Computed values

Nb [No. 229], pure shear stress on the (110) plane in the [001] direction | r2SCAN | initial shear modulus 10.8 GPa
Ni [No. 225], pure shear stress on the (001) plane in the [110] direction | PBEsol | initial shear modulus 151 GPa
Al3Sc [No. 221], L1₂ structure, shear on (001) along [110], all other stresses relaxed | r2SCAN | initial shear modulus 87 GPa
RuSi [No. 221], pure shear stress on the (110) plane in the [1-11] direction | r2SCAN | initial shear modulus 128 GPa
HfN [No. 225], pure shear stress on the (110) plane in the [1-10] direction | r2SCAN | initial shear modulus 264 GPa
S2Sn [No. 164], 1T, (0001)[2-1-10] shear deformation, relaxed-stress conditions for all other components | r2SCAN+rVV10 (remark: the indices depend on the axes' setting, which may be turned 180° about c from the usual one) | initial shear modulus 9.7 GPa
CMo2 [No. 60], ζ-Fe2N-type (a < c < b), shear on the (010) plane in the [001] direction, all other stress components relaxed | r2SCAN | initial shear modulus 150 GPa
AlFe [No. 221], pure shear stress on the (112) plane in the [-1-11] direction | r2SCAN (remark: a lower, probably false magnetic state was set aside) | initial shear modulus 92 GPa
Ni3Si [No. 221], L1₂ structure, shear on (111) along [11-2], all other stresses relaxed | r2SCAN | initial shear modulus 102 GPa
AlAs [F-43m], in shear on (111) along [-1-12], other stresses relaxed | r2SCAN | initial shear modulus 36 GPa
AlSb [F-43m], in shear on (111) along [1-10], other stresses relaxed | r2SCAN | initial shear modulus 26.9 GPa